Simulation summary

crystal & symmetry & theory & result \\
\hline
MgNi$_{2}$ & P6$_{3}$/mmc, #194 & r2SCAN meta-GGA & average volume of magnesium atoms by Bader partitioning 5.6 Å3; average volume of nickel atoms by Bader partitioning 16.4 Å3 \\
C12H20O4 & P21 & r2SCAN+rVV10 & average volume of carbon atoms by Bader partitioning 7.1 Å3; average volume of hydrogen atoms by Bader partitioning 6.1 Å3; average volume of oxygen atoms by Bader partitioning 14.1 Å3 \\
Rb$_{2}$ThCl$_{6}$ & P2$_{1}$/c, #14 & r2SCAN+rVV10 & average volume of rubidium atoms by Bader partitioning 28.1 Å3; average volume of thorium atoms by Bader partitioning 19.8 Å3; average volume of chlorine atoms by Bader partitioning 36.1 Å3 \\
V4CrRu3 & Pmmm & r2SCAN meta-GGA & average volume of vanadium atoms by Bader partitioning 9.8 Å3; average volume of chromium atoms by Bader partitioning 12.9 Å3; average volume of ruthenium atoms by Bader partitioning 17.9 Å3 \\
CuTaO$_{3}$ & Pnma, #62 & r2SCAN meta-GGA & average volume of copper atoms by Bader partitioning 11.8 Å3; average volume of tantalum atoms by Bader partitioning 9.1 Å3; average volume of oxygen atoms by Bader partitioning 11.7 Å3 \\
Sr$_{2}$Au$_{3}$ZnIn$_{4}$ & P$\bar{4}$m2, #115 & r2SCAN meta-GGA & average volume of strontium atoms by Bader partitioning 20.5 Å3; average volume of gold atoms by Bader partitioning 30.2 Å3; average volume of zinc atoms by Bader partitioning 20.4 Å3; average volume of indium atoms by Bader partitioning 23.7 Å3 \\
Ca$_{2}$PdCu$_{4}$Ga$_{3}$ & P$\bar{4}$m2, #115 & r2SCAN meta-GGA & average volume of calcium atoms by Bader partitioning 13.7 Å3; average volume of palladium atoms by Bader partitioning 21.3 Å3; average volume of copper atoms by Bader partitioning 17.1 Å3; average volume of gallium atoms by Bader partitioning 18.7 Å3 \\
Sr$_{8}$P$_{5}$I & I$\bar{4}$, #82 & r2SCAN+rVV10 & average volume of strontium atoms by Bader partitioning 20.2 Å3; average volume of phosphorus atoms by Bader partitioning 40.7 Å3; average volume of iodine atoms by Bader partitioning 43.7 Å3 \\
C13H11CoNO6 & P-1 & r2SCAN+rVV10 & average volume of nitrogen atoms by Bader partitioning 12.1 Å3; average volume of hydrogen atoms by Bader partitioning 4.5 Å3; average volume of cobalt atoms by Bader partitioning 9.9 Å3; average volume of carbon atoms by Bader partitioning 9.2 Å3; average volume of oxygen atoms by Bader partitioning 16.5 Å3 \\
Rh5Ir6Cu & Immm & r2SCAN meta-GGA & average volume of rhodium atoms by Bader partitioning 13.0 Å3; average volume of iridium atoms by Bader partitioning 15.2 Å3; average volume of copper atoms by Bader partitioning 9.9 Å3 \\
Ti$_{4}$C$_{2}$SbAs & P$\bar{6}$m2, #187 & r2SCAN meta-GGA & average volume of titanium atoms by Bader partitioning 9.3 Å3; average volume of carbon atoms by Bader partitioning 14.0 Å3; average volume of antimony atoms by Bader partitioning 26.0 Å3; average volume of arsenic atoms by Bader partitioning 21.2 Å3 \\
Ba$_{2}$CaUS$_{6}$ & P2$_{1}$/c, #14 & r2SCAN+rVV10 & average volume of barium atoms by Bader partitioning 27.3 Å3; average volume of calcium atoms by Bader partitioning 12.9 Å3; average volume of uranium atoms by Bader partitioning 17.0 Å3; average volume of sulfur atoms by Bader partitioning 31.2 Å3 \\